Simulation summary

Q: What does r2SCAN+rVV10 give for non-crystalline Hf0.34Al0.33Zr0.33Ox (remark: a learned potential made the glass)?
A: The density (d) is 6.356 g cm⁻³, the Young's modulus E is 153.861 GPa, the average coordination number of the cations is 5.889, the average nearest-neighbor bond length is 2.038 Å and the formation energy per atom is -3.545 eV per atom.

Q: What does r2SCAN+rVV10 give for non-crystalline Se0.56As0.44 (remark: a learned potential made the glass)?
A: The density (d) is 4.422 g cm⁻³, the Young's modulus E is 15.493 GPa, the mean coordination number (MCN) is 2.440, the average nearest-neighbor bond length is 2.431 Å and the formation energy per atom is -0.034 eV per atom.